At the OFR2 level, Hf4ZrTiN2 in Cmmm (2 + 2 superlattice) (remark: doubtful: it includes the strain energy of another functional's geometry) shows a heat of formation of -1.00 eV atom⁻¹. According to r²SCAN+rVV10, LaFeGe in P4/nmm has a heat of formation of -0.35 eV atom⁻¹. At the DFT (r2SCAN) level, Ca2Ni3CuGe2 in P3m1 shows a heat of formation of -0.41 eV atom⁻¹. At the DFT (r2SCAN) level, SnNbAs in No. 129 shows a heat of formation of -0.15 eV atom⁻¹. At the DFT-PBEsol level, Ga2InAuLa in No. 44 shows a heat of formation of -0.63 eV atom⁻¹. At the mBEEF level, PbSnIr in No. 123 (superlattice period 2 + 2) shows a heat of formation of -0.14 eV atom⁻¹. At the PET-OMat-S (machine-learned potential) level, SmLiTeSe in No. 160 (superlattice period 1 + 1) shows a heat of formation of -1.49 eV atom⁻¹. According to DFT (r2SCAN), BGe2As in No. 122 has a heat of formation of 0.03 eV atom⁻¹. According to N12, Hf2MnNi2 in Immm (remark: doubtful: it relaxed to a cell whose proportions differ from the given one's by over 8%) has a heat of formation of -0.29 eV atom⁻¹. At the rSCAN level, AuCuSc4Hf2 in No. 47 (superlattice period 1 + 1) (remark: doubtful: it includes the strain energy of another functional's geometry) shows a heat of formation of -0.25 eV atom⁻¹. At the hybrid DFT (HSE06) level, Ir3Ru3V2 in No. 166 (superlattice period 1 + 1) shows a heat of formation of -0.37 eV atom⁻¹. At the hybrid DFT (HSE06) level, BiInMnZr6 in No. 174 (remark: doubtful: it includes the strain energy of another functional's geometry) shows a heat of formation of -0.09 eV atom⁻¹.